DFT results

gas-phase oxygen transfer Ir(Me-amd)(CO) + N2O → IrO(Me-amd)(CO) + N2, Me-amd: N,N'-dimethylacetamidinate | transition-state theory with Eckart tunneling on PBE0-D3(BJ)//ωB97X-D3(BJ) (remark: the same calculation in ωB97M-V missed its lab check on rates; needs a change of spin, so may be far slower; strong spin-orbit coupling is left out; a far lower saddle may exist) | log10(k_∞/cm³ molecule⁻¹ s⁻¹) at 100 °C on the singlet surface: -15.4 | log10(k_∞/cm³ molecule⁻¹ s⁻¹) at 200 °C on the singlet surface: -15.2 | log10(k_∞/cm³ molecule⁻¹ s⁻¹) at 300 °C on the singlet surface: -15.0 | log10(k_∞/cm³ molecule⁻¹ s⁻¹) at 400 °C on the singlet surface: -14.9
gas-phase protolysis Co(EtCp)2 + CH3OH → Co(CH3O)(EtCp) + EtCpH, EtCpH: 1-ethylcyclopentadiene | transition-state theory with Eckart tunneling on r2SCAN-D4//ωB97X-D3(BJ) (remark: the same calculation in ωB97M-V missed its lab check on rates; needs a change of spin, so may be far slower; another path, which needs no crossing of spins, may set the rate) | log10 k_inf (quartet channel, T = 100 °C, k_inf in cm3 molecule-1 s-1): -26.1 | log10 k_inf (quartet channel, T = 200 °C, k_inf in cm3 molecule-1 s-1): -23.5 | log10 k_inf (quartet channel, T = 300 °C, k_inf in cm3 molecule-1 s-1): -21.8 | log10 k_inf (quartet channel, T = 400 °C, k_inf in cm3 molecule-1 s-1): -20.6
gas-phase reaction WH2(O)Cl2 + H2 → WH3(O)Cl + HCl | transition-state theory with Eckart tunneling on r2SCAN-D4//ωB97X-D3(BJ) (ωB97X-V for some structures) (remark: the same calculation in ωB97M-V missed its lab check on rates) | log10 rate constant (cm3 molecule-1 s-1, 100 °C, high-P limit): -26.6 | log10 rate constant (cm3 molecule-1 s-1, 200 °C, high-P limit): -23.5 | log10 rate constant (cm3 molecule-1 s-1, 300 °C, high-P limit): -21.5 | log10 rate constant (cm3 molecule-1 s-1, 400 °C, high-P limit): -20.1
the gas-phase protolysis Nb(CH3O)F4 + CH3OH → Nb(CH3O)2F3 + HF | transition-state theory with Eckart tunneling on PBE0-D3(BJ)//ωB97X-D3(BJ) (remark: the same calculation in ωB97M-V missed its lab check on rates; overstated, as the saddle lies below the reactants) | log10 rate constant (cm3 molecule-1 s-1, 100 °C, high-P limit): -14.8 | log10 rate constant (cm3 molecule-1 s-1, 200 °C, high-P limit): -14.8 | log10 rate constant (cm3 molecule-1 s-1, 300 °C, high-P limit): -14.8 | log10 rate constant (cm3 molecule-1 s-1, 400 °C, high-P limit): -14.7
gas-phase ligand exchange Ti(N(CH3)2)2Cl2 + Al(CH3)3 → Ti(N(CH3)2)2(CH3)Cl + Al(CH3)2Cl | transition-state theory with Eckart tunneling on PW6B95-D3(BJ)//ωB97X-D3(BJ) (remark: not checked against measurements; overstated, as the saddle lies below the reactants) | log10 rate constant (cm3 molecule-1 s-1, 100 °C, high-P limit): -13.1 | log10 rate constant (cm3 molecule-1 s-1, 200 °C, high-P limit): -13.7 | log10 rate constant (cm3 molecule-1 s-1, 300 °C, high-P limit): -14.1 | log10 rate constant (cm3 molecule-1 s-1, 400 °C, high-P limit): -14.3
gas-phase reaction MoH2Cp2 + Si(OCH3)(OSiH3)3 → MoH(OSi(OSiH3)3)Cp2 + CH4, second reactant: a molecular model of a methoxy group; surface modeled: silica | transition-state theory with Eckart tunneling on PBE0-D3(BJ)//ωB97X-D3(BJ) (remark: not checked against measurements) | log10 rate constant (cm3 molecule-1 s-1, 100 °C, high-P limit): -54.0 | log10 rate constant (cm3 molecule-1 s-1, 200 °C, high-P limit): -46.2 | log10 rate constant (cm3 molecule-1 s-1, 300 °C, high-P limit): -41.1 | log10 rate constant (cm3 molecule-1 s-1, 400 °C, high-P limit): -37.4
bimolecular gas-phase abstraction step CH3 + Ti(CH3)Cl3 → CH4 + Ti(CH2)Cl3 | transition-state theory with Eckart tunneling on PW6B95-D3(BJ)//ωB97X-D3(BJ) (remark: not checked against measurements) | log10 rate constant (cm3 molecule-1 s-1, 100 °C, high-P limit): -15.7 | log10 rate constant (cm3 molecule-1 s-1, 200 °C, high-P limit): -15.3 | log10 rate constant (cm3 molecule-1 s-1, 300 °C, high-P limit): -14.9 | log10 rate constant (cm3 molecule-1 s-1, 400 °C, high-P limit): -14.6
gas-phase ligand exchange between VCl4 and Si2H6 to form VHCl3 and SiH3SiH2Cl | transition-state theory with Eckart tunneling on ωB97M-V//ωB97X-D3(BJ) (remark: not checked against measurements) | log10 rate constant (cm3 molecule-1 s-1, 100 °C, high-P limit): -28.4 | log10 rate constant (cm3 molecule-1 s-1, 200 °C, high-P limit): -25.3 | log10 rate constant (cm3 molecule-1 s-1, 300 °C, high-P limit): -23.3 | log10 rate constant (cm3 molecule-1 s-1, 400 °C, high-P limit): -21.8